Calculated properties

P-3m1 Ge2Sb2Te5(0001) on P42/nmc ZrO2(101) by r²SCAN+rVV10 → work of separation 0.329 J/m², shortest distance across 3.21 Å, interface dipole -0.117 eV
R-3 NaBiO3(0001) on P63/mmc MoTe2(0001) by r²SCAN+rVV10 → work of separation 0.255 J/m², shortest distance across 2.99 Å, interface dipole -0.832 eV
Mo2N(001) (I4_1/amd)/Sr3SnO(110) (Pm-3m) junction by r²SCAN+rVV10 → work of separation 1.25 J/m², shortest distance across 2.55 Å, contact potential 1.72 eV
Y(0001) on anti-CdI2-type Ta2C(0001) by r²SCAN+rVV10 → work of separation 3.28 J/m², work of adhesion (at most twice the metal's surface energy) 2.42 J/m², contact angle 0 degrees, spacing 2.68 Å
CaMg2Sb2(0001) (P-3m1)/Al2O3(01-12) (R-3c) junction, coincidence cell 3 by r²SCAN+rVV10 → work of separation 0.986 J/m², shortest distance across 2.02 Å, interface dipole -0.0293 eV
Mo5Si3(110) (I4/mcm)/BaMoO3(110) (Pm-3m) junction by r²SCAN+rVV10 → work of separation 1.91 J/m², shortest distance across 1.73 Å, contact potential 1.25 eV
K2PtS2(001) (Immm)/TaON(100) (P2_1/c) junction by r²SCAN+rVV10 → work of separation 0.622 J/m², shortest distance across 2.62 Å, interface dipole -2.96 eV
Ba5Nb4O15(0001) (P-3m1)/WSe2(0001) (P6_3/mmc) junction by r²SCAN+rVV10 → work of separation 0.387 J/m², shortest distance across 3.40 Å, interface dipole -0.527 eV
Pt(111) (Fm-3m)/MoP2(111) (Cmc2_1) junction by r²SCAN+rVV10 → work of separation 3.76 J/m², shortest distance across 2.24 Å, contact potential 0.970 eV
Li(110) (Im-3m)/FePd(101) (P4/mmm) junction, coincidence cell 2 by r²SCAN+rVV10 → work of separation 2.25 J/m², shortest distance across 2.46 Å, contact potential -1.36 eV
Dy(0001) (P6_3/mmc)/RuO2(110) (P4_2/mnm) junction by r²SCAN+rVV10 → work of separation 5.69 J/m², shortest distance across 2.11 Å, contact potential -2.11 eV
W5Si3(110) (I4/mcm)/Au(110) (Fm-3m) junction by r²SCAN+rVV10 → work of separation 3.31 J/m², shortest distance across 2.49 Å, contact potential -0.466 eV